crystal & symmetry & system & theory & remark & result \\
\hline
single Mn impurity in OSG (SiCOH) with a CH3/Si ratio of 1 & - & charge q = +2, E$_F$ − E$_{VBM}$ = E$_g$/2, mean of the per-cell minimum-energy sites & r2SCAN+rVV10 on r2SCAN geometries & not checked against measurements; the glass is a bond-switching model & solution energy (against bulk Mn) 2.78 eV; solution energy (against a free Mn atom) -0.68 eV \\
hexagonal niobium nitride (NbN) & No. 187 & fluorine trapped by the nitrogen vacancy, F with 6 Nb and 8 N neighbors, including N vacancy formation, chemical potentials from gaseous F$_2$ for F and the pure element for N & DFT (r2SCAN) & not checked against measurements & solution energy (without zero-point energy) 1.21 eV; solution energy (with zero-point energy) 1.24 eV \\